Calculated properties

thermal ALD of Ru on Ru(101̄1) from alternating pulses of (EtCp)2Ru and NH₃ (doses: 10 Pa for 2 s then 100 Pa for 10 s, with 5 s purges) was studied in a mean-field microkinetic model on optB88-vdW//rev-vdW-DF2 (worse than guessing on published processes) (remark: this model missed its lab check; the model has no sink for the precursor's carbon, so any that stays limits growth; no growth of Ru, with solid C favoured; that may be false, as this functional puts deposition too far uphill), where its net number of Ru atoms deposited per unit area per cycle at 100 °C equals 0.00 atoms/nm², its net number of Ru atoms deposited per unit area per cycle at 200 °C equals 0.00 atoms/nm² and its net number of Ru atoms deposited per unit area per cycle at 300 °C equals 0.015 atoms/nm².